Computed values

We ran r²SCAN on the point defect W_i in cubic CdS (#216) (remark: the spin is unsure; a lower state may be missing) and found that its number of unpaired electrons per defect of charge +4 is 2, its number of unpaired electrons per defect of charge +2 is 2, its number of unpaired electrons per defect of charge +1 is 3, its on-site magnetic moment of W in the +4 charge state, integrated over the PAW sphere is 1.53 Bohr magnetons, its on-site magnetic moment of W in the +2 charge state, integrated over the PAW sphere is 1.59 Bohr magnetons and its on-site magnetic moment of W in the +1 charge state, integrated over the PAW sphere is 2.21 Bohr magnetons.

When a free-standing (110) slab, 1.39 nm thick, of Cu (#225) (11 atomic layers, 300 K, current along [001]) is calculated with PBEsol on rescaled r²SCAN geometries (remark: not checked against measurements), the ballistic conductance per unit width is 17.6 G₀/nm, the ballistic Landauer conductance per cross-sectional area G/A is 0.983 ×10¹⁵ S/m², the specific ballistic conductance (G/A) divided by its bulk value is 0.879 and the bulk-normalized conductivity (CRTA, same τ as bulk) is 0.791.

We ran B2GP-PLYP-D3(BJ)//ωB97X-D3(BJ) on cleavage of the SeO(OH)–O bond in gas-phase SeO2(OH) (remark: not checked against measurements) and found that its bond dissociation energy at 0 K is 2.44 eV.

We ran scalar-relativistic r²SCAN on an isolated pair of neutral Ne and V atoms (lowest electronic state found, spin-unrestricted) and found that its number of excess majority-spin electrons at a distance of 2.6 Å is 5.

We ran harmonic transition-state theory on optB88-vdW//rev-vdW-DF2 on the reaction Sc(Cp)* → Sc* + (Cp)* on Al/Sc-terminated Al3Sc(111) (remark: the same calculation in rev-vdW-DF2 missed its lab check on barriers; a much lower path may exist; DFT didn't follow the whole path) and found that its lg(k_fwd/s⁻¹) at 200 °C is -7.0, its lg(k_fwd/s⁻¹) at 300 °C is -3.6, its lg(k_fwd/s⁻¹) at 400 °C is -1.2 and its log10(k_rev/s⁻¹) at 300 °C, per site at unit coverages is 7.5.

We ran optB88-vdW//r²SCAN+rVV10 on the reaction [C11H19O2]* + MoCl5 → Cl* + [C11H19O2]MoCl4* at a full inhibitor layer of 2,2,6,6-tetramethyl-3,5-heptanedione (enol) (bound by Hthd + OH* → C11H19O2* + H2O; 1.4 per nm²), less one molecule per cell, on amorphous SiO2 film surface with an areal OH density of 4.1/nm² (1.45 nm² cell) (remark: not checked against measurements; from a constrained structure, not a true saddle; one patch of a glass that a learned potential made; the slab has a lower form) and found that its ΔE‡ relative to the separated reactants is 2.70 eV and its barrier height measured from the adsorbed state is 4.05 eV.

When a single adsorbed Ru atom at a B step on Ru(0001) with a triangular microfacet and an ordered Ge in every third edge site is calculated with r²SCAN+rVV10 (remark: the adatom is metastable, as it's lower once it enters or rearranges the surface; the program warned about an electronic state; functionals disagree on its spin; the slab's magnetism may be an artefact; the added element's arrangement is assumed), the relative energy of the lower-edge step site (terrace = 0) is -0.556 eV.

When the reaction Hf* + F* + HCl(g) → HfCl* + HF(g) at a top Hf atom (originally bonded to 6 F) on amorphous HfF4 (1.39 nm² cell) is calculated with HSE06-D3(BJ)//r²SCAN+rVV10 (remark: not checked against measurements; one site of one small amorphous model), the ΔE_uptake of the ligand is 0.10 eV.

When the gas-phase ligand exchange Ir(acac)(CO)2 + Al(CH3)3 → Ir(CH3)(CO)2 + Al(acac)(CH3)2 (acac: acetylacetonate) is calculated with transition-state theory with Eckart tunneling on ωB97M-V//ωB97X-D3(BJ) (remark: not checked against measurements; overstated, as the saddle lies below the reactants), the log10 k_HPL at 100 °C (k in cm³/molecule/s) is -14.2, the log10 k_HPL at 200 °C (k in cm³/molecule/s) is -14.4, the log10 k_HPL at 300 °C (k in cm³/molecule/s) is -14.5 and the log10 k_HPL at 400 °C (k in cm³/molecule/s) is -14.5.

When O_i-N_C in 4H-SiC (4H polytype, charge -1, Cs symmetry, local vibrational mode: the highest of 2 found about its light atoms) is calculated with HSE06 at r²SCAN's lattice (remark: further local modes may be missing), the harmonic wavenumber is 1041 cm⁻¹.

We ran DD-r²SCAN on O_i-Ti_Hf in o-HfO2 (#29) (in its lowest form at each charge) (remark: not checked against measurements) and found that its P_min (q = 0), lowest principal value of the elastic dipole tensor Pij (P > 0 for expansion) is 0.0 eV, its intermediate eigenvalue of the elastic dipole tensor in charge state 0 (positive for lattice expansion) is 5.6 eV and its largest principal value of the elastic dipole tensor in charge state 0 (positive for lattice expansion) is 9.5 eV.

When CH2CHCHCH2O(a) → CH2CHCHCH2(a) + O(a) on the Rh(111) facet is calculated with r²SCAN+rVV10//rev-vdW-DF2 (remark: the same calculation in rev-vdW-DF2 missed its lab check; the slab's lower magnetic state isn't used), the activation barrier relative to the adsorbed reactant is 0.80 eV.

When an O atom (bonded to 1 In, 1 Ga and 1 Zn; 2.70 Å from the defect) at an O vacancy holding one H (charge +1; as H on metal; the missing O was bonded to 1 In, 2 Ga and 1 Zn; nearest metals Ga at 1.8 Å, Zn at 2.1 Å, In at 2.3 Å, Ga at 2.3 Å and Ga at 3.4 Å) in amorphous InGaZnO4 is calculated with LAK on r²SCAN geometries (remark: such values missed their lab check; a learned potential made the glass; the sign means little, as η is near 1), the oxygen-17 quadrupolar coupling C_Q is 3.86 MHz.

We ran ωB97X-D3(BJ) on the pre-reaction complex of the gas-phase ligand exchange HfF4 + SiH3N(CH3)2 → Hf(N(CH3)2)F3 + SiH3F (singlet) and found that its Hf-F internuclear distance for the bond broken in going from reactants to products is 1.94 Å, its Mayer bond index of the Hf-F bond that the reaction cleaves is 0.88, its Si-N internuclear distance for the bond broken in going from reactants to products is 1.79 Å, its Mayer bond index of the Si-N bond that the reaction cleaves is 0.87, its Hf–N distance (bond formed in the reaction) is 2.41 Å and its Mayer bond order of the Hf–N bond formed in the reaction is 0.35.

When the point defect Na_i in rutile SnO2 (in the lowest form on its migration path) is calculated with HSE06 (remark: not checked against measurements), the lowest principal elastic dipole moment at charge +1 and EF = Ev (positive sign: defect expands the lattice) is 4.0 eV, the median eigenvalue of Pij for q = +1 and EF = Ev (positive = lattice expansion) is 8.9 eV and the largest principal value of the elastic dipole tensor in charge state +1 with the Fermi level at the VBM (positive for lattice expansion) is 15.4 eV.

When the gas-phase dissociative ionization e⁻ + InMe2(OSiMe3) → InMe2⁺ + OSiMe3 + 2 e⁻ is calculated with B2GP-PLYP-D3(BJ)//ωB97X-D3(BJ) (remark: not checked against measurements), the minimum energy thermochemically required for the reaction at 0 K is 10.10 eV.

We ran HSE06 (relaxed in HSE06) on substitutional N on the O site in amorphous Ga-Zn-O (Ga:Zn = 5:1) (at an O site originally bonded to Ga at 1.83 Å, Ga at 1.86 Å, Ga at 1.93 Å, Fermi level at the conduction band minimum, against ½N2 and ½O2) (remark: a learned potential made the glass; not checked against measurements, and a related check on crystals missed; one site in one model; includes a lasting rearrangement of the glass) and found that its energy required to form the defect in charge state -1 is 2.94 eV.

We ran r²SCAN+rVV10 on t-phase ZrO2 (P42/nmc) with 3.12% Mg (cation-site basis) and 1.56% compensating O vacancies (O-site basis) (clamped to the polar phase's (111) plane at +3% biaxial strain, in its own lowest orientation, one quasi-random Zr31MgO63 cell) (remark: the tetragonal cell is distorted, and is tetragonal only on average) and found that its effective coordination of Mg atoms is 4.7, its average bond distance of Mg to its bonded neighbors is 2.036 Å, its effective coordination of Zr atoms is 6.4, its average bond distance of Zr to its bonded neighbors is 2.145 Å, its effective coordination of O atoms is 3.3 and its average bond distance of O to its bonded neighbors is 2.143 Å.

When V_Si-Sn_Si in Si (charge 0, spin 1, about D3d symmetry, nucleus: Si with 4 Si at 2.35 to 2.36 Å, 3.89 Å from the atom with the most spin, mean of 12 alike) is calculated with r²SCAN on HSE06 geometries (remark: the ground state is unsure), the net unpaired spin inside the atomic Voronoi polyhedron is 0.020 electrons.

When the reaction CH3NH2* → CH3NH* + H* on Al/Ir-terminated IrAl(110) is calculated with harmonic transition-state theory on rev-vdW-DF2 (remark: this method missed its lab check on barriers), the lg(k_fwd/s⁻¹) at 200 °C is 4.6, the lg(k_fwd/s⁻¹) at 300 °C is 6.2, the lg(k_fwd/s⁻¹) at 400 °C is 7.2, the log10(k_rev/s⁻¹) at 300 °C, per site at unit coverages is 3.6 and the log10 of the reactive sticking probability at 300 °C is -1.5.

When RuO4 adsorbed on a full inhibitor layer of methanesulfonic acid (bound by MeSO3H + NH2* → CH3SO3* + NH3; 3.4 per nm²), less one molecule per cell, on amorphous Si3N4 surface with 4.3 NH2 nm⁻² and 4.3 NH nm⁻² (1.16 nm² cell) is calculated with r²SCAN+rVV10 (remark: not checked against measurements; one patch of a glass that a learned potential made; the slab has a lower form), the adsorption energy for molecular (undissociated) adsorption, negative if favorable is -0.72 eV.

When the coherent twin boundary on (111) in CdTe (F-43m) (a rotation twin, under 2% compressive biaxial strain in the plane, repeated every 34 Å) is calculated with HSE06 on r²SCAN geometries (remark: not checked against measurements; a shift away from the gap comes only from the repetition), the theoretical decrease in band gap is -0.002 eV, the valence-band offset relative to the perfect crystal (positive when the edge is higher) is 0.002 eV and the conduction band offset relative to the perfect crystal (positive upward) is 0.004 eV.

When MoO2Cl2 adsorbed on a full inhibitor layer of dichlorodimethylsilane (bound by SiMe2Cl2 + H* → SiC2H6Cl* + HCl; 3.6 per nm²) on amorphous Al2O3 film surface with an areal OH density of 7.2/nm² (1.11 nm² cell) is calculated with rev-vdW-DF2//r²SCAN+rVV10 (remark: not checked against measurements; one patch of a glass that a learned potential made; the slab has a lower form), the adsorption energy for molecular (undissociated) adsorption, negative if favorable is -0.38 eV.

We ran transition-state theory on HSE06-D3(BJ)//r²SCAN+rVV10 (no better than guessing on published processes) on the initial uptake of tricarbonyl(trimethylenemethane)ruthenium after the inhibitor butylphosphonic acid (100 Pa; a layer with a one-molecule gap in each cell wherever it stays) on W native oxide (a-WO3 model, OH coverage 4.1 nm⁻²) versus a-SiO2 (OH coverage 4.1 nm⁻²) (precursor at 10 Pa) (remark: r2SCAN+rVV10 missed its lab check on sticking probabilities; first steps on ideal surfaces, not a film's selectivity; one patch of a glass that a learned potential made; the reference surface relaxed to a lower form; the slab has a lower form; this approach missed its lab check on selectivity; uptake on SiO2 may be too high; uptake on oxidised W is rough) and found that its log₁₀ of the uptake selectivity ratio, oxidized W over SiO2, at 150 °C is 14.6.

We ran r²SCAN + Boltzmann transport with a constant mean free path on Cu8Rb3S6 (#12) (r2SCAN structure, axes b < c < a) (remark: this method missed its lab check; the bands' parts of the mean Hall coefficient nearly cancel, so unequal scattering could change even its sign; so anisotropic that a polycrystal's value can lie far from the mean) and found that its ordinary ⟨RH⟩ (295 K, B → 0, orientation average) is -2.20 ×10⁻¹⁰ m³/C.

We ran r²SCAN on an O atom (bonded to 1 In and 2 Ga; to 2 In and 2 Ga without the defect; 2.40 Å from the defect) at an O vacancy holding two H (charge +2; as one H on metal and a hydroxyl; the missing O was bonded to 1 In and 3 Ga; nearest metals Ga at 1.9 Å, Ga at 2.2 Å, Ga at 2.3 Å, In at 2.5 Å and Ga at 3.6 Å) in amorphous In-Ga mixed oxide with a molar In-to-Ga ratio of 1:5 (remark: not checked against measurements; a learned potential made the glass; without the cell's charged background, about 0.2 eV higher per unit of positive charge; with the core hole its sign may differ) and found that its initial-state O 1s core-level shift (CLS) from the mean O binding energy in the defect-free film is 0.64 eV and its defect-induced initial-state shift in the O 1s binding energy of the same atom is 0.34 eV.

When a neutral Cl atom interacting with a neutral Cd atom in vacuum (lowest electronic state found, relative to the separate atoms) is calculated with scalar-relativistic r²SCAN (remark: not checked against measurements), the E_int at R = 0.7 Å is 520.8 eV, the E_int at R = 0.8 Å is 309.5 eV, the E_int at R = 0.9 Å is 188.9 eV, the E_int at R = 1 Å is 119.5 eV, the E_int at R = 1.1 Å is 77.80 eV and the E_int at R = 1.2 Å is 51.30 eV.

We ran ωB97M-V//ωB97X-D3(BJ) on the reaction TiHF2(g) + e⁻ → TiF2(g) + H⁻(g) (remark: not checked against measurements) and found that its minimum energy thermochemically required for the reaction at 0 K is 2.03 eV.

When the reaction Si-H + H2S → Si-SH + H2 of one molecule with one Si-H bond in amorphous hydrogenated silicon carbonitride (a-SiCN:H) containing 39 at.% hydrogen (Si36N22C28H54 model) (at one 1.49 Å bond picked as typical, with the attacked Si bonded to H at 1.49, N at 1.73, N at 1.78 and C at 1.95 Å, and the leaving H to 1 Si) is calculated with transition-state theory on r²SCAN+rVV10 (remark: not checked against measurements; the glass is a bond-switching model; may be several orders of magnitude too high; no tunnelling or back reaction), the log₁₀ k (k in s⁻¹, from the reactant complex, 25 °C) is -26.1 and the reaction rate per bond at 25 °C in equilibrium with a gas reservoir at 1 bar (log10 of the value in s⁻¹) is -26.2.

We ran r²SCAN ΔSCF on a hydroxyl's O at interstitial H (charge -1; with two electrons trapped on metals) in amorphous Ga-Zn mixed oxide with a molar Ga-to-Zn ratio of 2:1 (remark: a learned potential made the glass; most sites include a lasting rearrangement of the glass; most sites are probably less stable than at charge +1) and found that its 1-standard-deviation spread of the O 1s XPS chemical shift over 6 sites is 0.49 eV.

When polar orthorhombic (Pca2_1) Hf0.5Zr0.5O2, La on 3.12% of cation sites, Y on 3.12% of cation sites, compensating O vacancies on 1.56% of O sites (stress-free, one quasi-random Hf15Zr15LaYO63 cell, uniform polarization reversal with oxygen crossing the cation planes, through Pbcm) is calculated with r²SCAN (remark: the same calculation in r2SCAN+rVV10 missed its lab check; real films switch at far lower fields), the intrinsic coercive field from the maximum slope of the switching path, forward is 17.1 MV/cm and the homogeneous-switching coercive field from the path's steepest slope, backward is 17.2 MV/cm.

When an O atom (bonded to 3 In; 3.07 Å from the defect) (the higher in coupling of 2 such) at interstitial H (charge -1; as H on metal; nearest metals In at 1.9 Å, In at 2.0 Å, Ga at 3.0 Å, In at 3.1 Å and In at 3.4 Å) in amorphous In-Ga mixed oxide with a molar In-to-Ga ratio of 3:1 is calculated with LAK on r²SCAN geometries (remark: such values missed their lab check; a learned potential made the glass; usually not the lowest form at this charge; includes a lasting rearrangement of the glass), the oxygen-17 quadrupolar coupling C_Q is 5.08 MHz.